Within r2SCAN with HSE06 band edges, Si on the Be site in BeNa2SiO4 (P21/c, #14) (under the most favorable growth conditions for the defect) (remark: further charges may be stable) is found to have a defect formation energy at mid-gap of 0.60 eV. A substitutional Ca impurity at the Nd site in neodymium iodate (P21/c, #14) (in equilibrium with the host's decomposition products) was studied in r2SCAN with HSE06 band edges, where its defect formation energy at mid-gap equals 0.23 eV. Y on Sb's site in double perovskite Ba2YSbO6 (Fm-3m) (in the growth that favours it most) was studied in r2SCAN with HSE06 band edges, where its defect formation energy at mid-gap equals -0.53 eV. A Rb interstitial in Rb2CdSe2O6 (R-3m, #166) (under the most favorable growth conditions for the defect) was studied in r2SCAN with HSE06 band edges (remark: further charges may be stable), where its defect formation energy at mid-gap equals 2.70 eV.